Calculated properties

Q: What does r2SCAN+U give for triclinic Li3Co2(PO4)(P2O7) (P1) (element: Li)?
A: The computed band gap with all the Li removed is 0.00 eV.

Task: estimate the r2SCAN+U result for monoclinic LiMgVF7 (C2) (element: Li).
Answer: computed band gap with all the Li removed 1.70 eV

Q: What does r2SCAN+U give for LiCr2AsO6 (R3) (element: Li)?
A: The computed band gap with all the Li removed is 0.93 eV.

Task: estimate the r2SCAN+U result for orthorhombic LiNiPO4 (Imma) (element: Li).
Answer: computed band gap with all the Li removed 0.52 eV

Q: What does r2SCAN+U give for triclinic LiV(PO4)F2 (P-1) (element: Li)?
A: The computed band gap with all the Li removed is 1.76 eV.

Task: estimate the r2SCAN+U result for monoclinic LiMn(CO3)2 (P2/c) (element: Li).
Answer: computed band gap with all the Li removed 0.00 eV

Q: What does r2SCAN+U give for monoclinic LiCoP2O7 (P21) (element: Li)?
A: The computed band gap with all the Li removed is 1.32 eV.

Task: estimate the r2SCAN+U result for LiCoPO4 (Pc) (element: Li).
Answer: computed band gap with all the Li removed 1.60 eV

Task: estimate the r2SCAN+U result for monoclinic LiNiVF7 (C2) (element: Li).
Answer: computed band gap with all the Li removed 1.34 eV